Calculated properties

compound  space group  system  method  remark  result
Zr2WTi2C5  #166  point defect P_C (next to 6 Ti), substituted fraction x = 1/20  r2SCAN+SOC  -  density of states within about 0.4 eV of the Fermi energy 0.243 states/eV per atom
InGa3Al2N6  #3  -  DD-PBE0  -  calculated widest gap in the density of states around EF 3.135 eV; calculated HOMO-LUMO gap 3.135 eV
CaTiIr2Ge  I-4m2  (100) surface, 4.0 Å film  DFT (r2SCAN)  -  γ_surf 1.50 J/m^2
(11-20) Ta3C2 surface  #166  7.8 Å slab  DFT (PBEsol)  -  γ_surf 3.77 J/m^2
Ca2Ag  -  (10-10)-oriented film, ≈7 Å thick, Ca → La substitution at the outermost Ca sites  DFT (PBEsol)  -  nearest-neighbor distance averaged over all atoms 3.031 angstrom; geometric thickness (center to center of the outermost atoms) 5.414 angstrom; nearest-neighbour separation between a substitutional atom and the host film 3.076 angstrom
SrRuSn3  I4mm  Ga substituting for Sn (6-fold site), 1 in 15  PET-MAD-S 1.6 (machine-learned potential)  -  energy of substitution -0.03 eV
InGaAs2  Pmm2  P substituting for As (next to 3 Ga and 1 In), 1 in 12  r2SCAN+SOC  -  energy of substitution 0.01 eV
Y2AgAl8  P4/mmm  -  mBEEF  -  density of states within about 0.4 eV of the Fermi energy 0.324 states/eV per atom
RbLi2InCl6  #148  -  vdW-DF-C09  doubtful: it includes the strain energy of another functional's geometry  enthalpy of formation -1.83 eV/atom
LaAg3Zn2  #191  neutral point defect V_Ag, cell size N_atoms = 36  DFT (LDA)  -  density of states within about 0.4 eV of the Fermi energy 0.556 states/eV per atom
(100) RbCaSb surface  #129  8.0 Å slab  vdW-DF3-opt2  -  IP 3.69 eV
Lu2GeSiO7  Cm  neutral Cu interstitial, 33-atom cell  DFT (PBEsol)  -  net magnetic moment of the simulation cell (spin only) 1 μ_B; maximum atom-resolved spin moment 0.129 μ_B